1. clean W(110), reaction MoF6 → MoF5* + F* at a full inhibitor layer of ethanol (bound by EtOH → C2H5O* + ½ H2; 6.7 per nm²), 1.48 nm² cell, gas at 10 Pa: transition-state theory on optB88-vdW//r²SCAN+rVV10 (remark: not checked against measurements; from a constrained structure, not a true saddle; the rate leaves out the wait in a deeper state, so may be far too fast; the top may be a constrained point on the way into the layer; with estimated vibrations) log10 of the rate constant of the reverse reaction in s⁻¹ at 400 °C 3.3, log10 γ (γ = reaction probability per collision) at 400 °C -0.4
2. amorphous HfO2 with 6.7 OH per 100 Å² of surface, Hf(NO3)4 adsorbed on a full inhibitor layer of butanethiol (bound by BuSH + OH* → C4H9S* + H2O; 3.3 per nm²), less one molecule per cell,, 1.19 nm² cell, gas at 10 Pa: transition-state theory on ωB97M-V//r²SCAN+rVV10 (remark: not checked against measurements; one patch of a glass that a learned potential made; with estimated vibrations) log10 θeq of the intact molecule at 250 °C, neglecting reactions 0.0
3. bare Cu(111), reaction [C4H9S]* + TiBr4 → Br* + [C4H9S]TiBr3 at a full inhibitor layer of butanethiol (bound by BuSH → C4H9S* + ½ H2; 6.1 per nm²), less one molecule per cell,, 1.48 nm² cell: optB88-vdW//r²SCAN+rVV10 (remark: not checked against measurements; the top may be a constrained point on the way into the layer) energy of the transition state with respect to the separated reactants 0.43 eV
4. amorphous SiO2 with 4.1 OH per 100 Å² of surface, reaction O-H* + Mo(MeCp)(CO)2(NO) → O-Mo(CO)2(NO)* + MeCpH (Mo(MeCp)(CO)2(NO) = dicarbonyl(methylcyclopentadienyl)(nitrosyl)molybdenum) at a full inhibitor layer of bis(dimethylamino)dimethylsilane (bound by SiMe2(NMe2)2 + H* → SiC4H12N* + C2H7N; 2.1 per nm²), 1.45 nm² cell, gas at 10 Pa: transition-state theory on r²SCAN+rVV10 (remark: not checked against measurements; from a constrained structure, not a true saddle; one patch of a glass that a learned potential made; the slab has a lower form; with estimated vibrations) Arrhenius activation energy referenced to the adsorbed state at 250 °C 1.74 eV, log10 A (s⁻¹), reaction from the adsorbed state, 250 °C 12.8, log10 of the rate constant from the adsorbed state in s⁻¹ at 250 °C -3.9, log10 of the rate constant of the reverse reaction in s⁻¹ at 250 °C 4.1, log10 γ (γ = reaction probability per collision) at 250 °C -15.5
5. a-Si3N4 surface bearing 4.3 NH2 groups and 4.3 NH groups per nm², tricarbonyl(trimethylenemethane)ruthenium adsorbed on a full inhibitor layer of 1,2-ethanedithiol (bound by ethanedithiol + NH2* → C2H5S2* + NH3; 3.4 per nm²), less one molecule per cell,, 1.16 nm² cell: transition-state theory on optB88-vdW//r²SCAN+rVV10 (remark: not checked against measurements; one patch of a glass that a learned potential made; the reference layer relaxed to a lower form; the slab has a lower form; with estimated vibrations) activation energy for molecular desorption from the Arrhenius equation at 250 °C 0.86 eV, log10(k_des/s⁻¹) for molecular desorption at 150 °C 7.3, log10(k_des/s⁻¹) for molecular desorption at 250 °C 9.2, log10(k_des/s⁻¹) for molecular desorption at 350 °C 10.6
6. pristine amorphous Al2O3, reaction Ru(dmbd)(CO)3 → RuC9H10O3* (in which its C bonds to the surface's O; Ru(dmbd)(CO)3 = tricarbonyl(2,3-dimethylbutadiene)ruthenium), 1.11 nm² cell: rev-vdW-DF2//r²SCAN+rVV10 (remark: r2SCAN+rVV10 missed its lab check on barriers; one patch of a glass that a learned potential made) Ea from the adsorbed state 0.47 eV, energy of the transition state with respect to the separated reactants -0.58 eV
7. Ge(100)-(2×1), with one H on each dimer atom, tricarbonyl(trimethylenemethane)ruthenium adsorbed, 1.28 nm² cell, gas at 10 Pa: transition-state theory on ωB97M-V//r²SCAN+rVV10 (remark: not checked against measurements) log10 θeq of the intact molecule at 250 °C, neglecting reactions -8.7
8. bare Ru(0001), reaction RuCpEt(CO)2 → Ru(C5H5)Et(CO)* + CO* (RuCpEt(CO)2 = dicarbonyl(cyclopentadienyl)(ethyl)ruthenium) at a full inhibitor layer of butanethiol (bound by BuSH → C4H9S* + ½ H2; 5.7 per nm²), less one molecule per cell,, 1.57 nm² cell, gas at 10 Pa: transition-state theory on rev-vdW-DF2//r²SCAN+rVV10 (remark: not checked against measurements; from a constrained structure, not a true saddle; the inhibitors move aside, over an unknown barrier; the top may be a constrained point on the way into the layer; with estimated vibrations) log10 of the rate constant from the adsorbed state in s⁻¹ at 250 °C -4.1
9. clean TiN(100) surface, reaction Mo(CO)6 → Mo(CO)5* + CO* at a full inhibitor layer of hexanethiol (bound by HexSH → C6H13S* + ½ H2; 5.6 per nm²), 1.78 nm² cell, gas at 10 Pa: transition-state theory on r²SCAN+rVV10 (remark: not checked against measurements; from a constrained structure, not a true saddle; its electronic state is in doubt; with estimated vibrations) log10 A (s⁻¹), reaction from the adsorbed state, 250 °C 10.6, log10 of the rate constant from the adsorbed state in s⁻¹ at 250 °C -70.3
10. disordered RuO2 layer on Ru(0001), with 3.8 OH per nm² (a model of ruthenium's native oxide), reaction O-H* + Ru(EtCp)2 → O-Ru(EtCp)* + EtCpH (Ru(EtCp)2 = bis(ethylcyclopentadienyl)ruthenium) at a full inhibitor layer of acetic acid (bound by AcOH + OH* → C2H3O2* + H2O; 3.8 per nm²), less one molecule per cell,, 1.57 nm² cell: r²SCAN+rVV10 (remark: one patch of a glass that a learned potential made; the reference layer relaxed to a lower form) length of the reacting H–C bond in the transition-state structure 1.33 Å, length of the reacting Ru–O bond in the transition-state structure 2.04 Å, length of the reacting O–H bond in the transition-state structure 1.23 Å, shortest of 5 reacting Ru–C distances in the TS geometry 2.40 Å, transition-state Ru···C separation, maximum of 5 reacting pairs 3.91 Å
11. a-Ta2O5 (4.7 OH/nm²) bearing O-MoOCl3* from O-H* + MoOCl4 → O-MoOCl3* + HCl, reaction MoOCl3* + H2 → MoHOCl2* + HCl, 1.27 nm² cell, gas at 10 Pa: transition-state theory on rev-vdW-DF2//r²SCAN+rVV10 (remark: not checked against measurements; a lower path may exist; one patch of a glass that a learned potential made; the precursor's own reaction is doubtful; the slab has a lower form) Arrhenius activation energy referenced to the adsorbed state at 250 °C 0.98 eV, log10 of the rate constant from the adsorbed state in s⁻¹ at 250 °C 0.9, log10 of the rate constant of the reverse reaction in s⁻¹ at 250 °C 8.6, log10 γ (γ = reaction probability per collision) at 250 °C -12.1
12. wurtzite CoO(0001) with 5.7 bridging OH per nm² (a model of cobalt's native oxide), reaction [C4H9O3P]H* + Ru(EtCp)2 → [C4H9O3P]Ru(EtCp)* + EtCpH (Ru(EtCp)2 = bis(ethylcyclopentadienyl)ruthenium) at a full inhibitor layer of butylphosphonic acid (bound by BuPO3H2 → PC4H10O3* + H*; 2.8 per nm²), 1.40 nm² cell, gas at 10 Pa: transition-state theory on r²SCAN+rVV10 (remark: not checked against measurements; an unconfirmed saddle; with estimated vibrations) Arrhenius activation energy referenced to the adsorbed state at 250 °C 2.01 eV, log10 A (s⁻¹), reaction from the adsorbed state, 250 °C 13.3, log10 of the rate constant from the adsorbed state in s⁻¹ at 250 °C -6.0, log10 of the rate constant of the reverse reaction in s⁻¹ at 250 °C 6.0, log10 of forward reaction events per site per second at 250 °C, disregarding the reverse reaction -11.7